Simulation summary

Formula	Case	Method	Remark	Change in work function on coating (the step in the vacuum level, with no band bending) [eV]
wurtzite ZnO, clean (10-10) surface	ordered monolayer of the thiol C7H8S (R-SH → RS* + H*, R = benzyl, H* on a surface anion), 2.98 molecules per nm², 1 per cell	BEEF-vdW on rev-vdW-DF2 geometries	this kind of calculation missed its lab check; such changes were mostly too negative	-0.99